Computed values

## ligand-transfer intermediate in the gas-phase reaction TaBr5 + Al(CH3)2Cl → TaBr4Cl + Al(CH3)2Br, total spin 0, having both the existing and the new bonds
ωB97X-D3(BJ) results
Ta–Br separation for the bond that undergoes scission in the reaction: 2.68 angstrom
Mayer bond order of the Ta–Br bond broken in the reaction: 0.62
Al–Cl separation for the bond that undergoes scission in the reaction: 2.30 angstrom
Mayer bond order of the Al–Cl bond broken in the reaction: 0.59
Ta–Cl distance (bond formed in the reaction): 2.54 angstrom
tantalum-chlorine bond order from Mayer analysis for the bond that the reaction forms: 0.60

## a-GaZnO (Ga:Zn = 1:5), O atom (neighbours Ga at 1.85 Å (which has 3 O), Zn at 1.97 Å (4 O), Zn at 2.03 Å (4 O), Zn at 2.20 Å (5 O); 2.97 Å from the defect) at an O vacancy (charge +1; the missing O was bonded to 1 Ga and 3 Zn; nearest metals Ga at 1.5 Å, Zn at 1.9 Å, Zn at 2.2 Å, Zn at 2.3 Å and Zn at 3.4 Å)
r2SCAN meta-GGA results
remark: a learned potential made the glass; this form is never the stable one in HSE06
s-orbital spin population in the atom's PAW sphere: 0.003 electrons
atomic p spin population (PAW sphere): 0.072 electrons